r2SCAN molecular dynamics run on α-cristobalite SiO₂ (101) with 4.9 Q3 silanols/nm², after 4.9 HCl/nm² was added, one impact of a neutral 25 eV Ar atom, normal incidence, aimed 0.1 Å from the highest Si atom, on a line passing 1.42 Å from Cl 2.3 Å above the top and 0.07 Å from H 0.8 Å above the top, slab at 0 K (remark: not checked against measurements; one trajectory, not a mean) finished: exit angle of the HCl (loose before the impact) ejected from the front (from the normal, the lower of its 2 distinct values) = 9 degrees, exit angle of the HCl (loose before the impact) ejected from the front (from the normal, the higher of its 2 distinct values) = 30 degrees, Ar reflection angle (from the surface normal) = 50 °, total scattering angle of reflected Ar with respect to the incident beam direction = 130 °